crystal  case  functional  remark  ¹¹⁵In C_Q [MHz]
glassy InGaZnO4  In atom (bonded to 6 O; 3.66 Å from the defect) at an O vacancy holding one H (charge -1; as H on metal; the missing O was bonded to 2 Ga and 1 Zn; nearest metals Ga at 1.9 Å, Zn at 2.1 Å, Ga at 2.7 Å, Ga at 3.1 Å and Zn at 3.4 Å)  LAK on r2SCAN geometries  such values missed their lab check, which had only other elements; a learned potential made the glass; it may ionize in a larger cell; metals trap two of the electrons, and in HSE06 such forms are almost never as stable as charge +1; the sign means little, as η is near 1  -163